With revTPSS, we obtain for TiAu5 [P-62m] a formation energy from the elements of -0.21 eV atom⁻¹.